Calculated properties

DFT-PBE run on inverse perovskite Ba3PbO (space group Pm-3m, no. 221) (remark: doubtful) finished: isotropic shear modulus μ (Hill approximation) = 25.54 GPa, Young's modulus E in the Hill approximation = 61.32 GPa, C11 = 64.21 GPa, C12 = 19.08 GPa, C44 = 27.74 GPa, ν_H = 0.201
MACE-MPA-0 (machine-learned potential) run on HfOs (space group Pm-3m, no. 221) finished: isotropic shear modulus μ (Hill approximation) = 115.7 GPa, Young's modulus E in the Hill approximation = 298.3 GPa, C11 = 386.0 GPa, C12 = 160.5 GPa, C44 = 117.7 GPa, ν_H = 0.289
PET-OMAD-S (machine-learned potential) run on rutile-type IrO2 finished: isotropic shear modulus μ (Hill approximation) = 100.5 GPa, Young's modulus E in the Hill approximation = 270.1 GPa, C11 = 322.5 GPa, C12 = 275.3 GPa, C13 = 202.6 GPa, C33 = 624.2 GPa
EAM (force field) run on Pd3Au5 (space group P4mm, no. 99) finished: isotropic shear modulus μ (Hill approximation) = 34.43 GPa, Young's modulus E in the Hill approximation = 96.95 GPa, C11 = 231.3 GPa, C12 = 130.4 GPa, C13 = 163.6 GPa, C33 = 200.3 GPa
MACE-MPA-0 (machine-learned potential) run on Pb3ZrTi2O9 (space group Cmm2, no. 35) finished: isotropic shear modulus μ (Hill approximation) = 33.13 GPa, Young's modulus E in the Hill approximation = 85.49 GPa
PET-OMat-S (machine-learned potential) run on NiBe (space group Pm-3m) finished: isotropic shear modulus μ (Hill approximation) = 87.06 GPa, Young's modulus E in the Hill approximation = 225.7 GPa, C11 = 240.9 GPa, C12 = 156.8 GPa, C44 = 141.1 GPa, ν_H = 0.296 [experiment: Young's modulus 186 GPa (B2)]
PET-OMat-S (machine-learned potential) run on GaScAl2N4 (space group R-3m, no. 166) finished: isotropic shear modulus μ (Hill approximation) = 147.2 GPa, Young's modulus E in the Hill approximation = 360.7 GPa, C11 = 454.8 GPa, C12 = 121.7 GPa, C13 = 79.04 GPa, C33 = 502.5 GPa
SevenNet-0+D3(BJ) (machine-learned potential) run on HfNbO4 (space group C2/m) finished: isotropic shear modulus μ (Hill approximation) = 39.94 GPa, Young's modulus E in the Hill approximation = 111.3 GPa, ν_H = 0.394, longitudinal acoustic velocity (polycrystalline average) = 5.875 km/s, transverse elastic wave velocity in the polycrystal = 2.459 km/s, Debye temperature from elastic constants = 343.1 K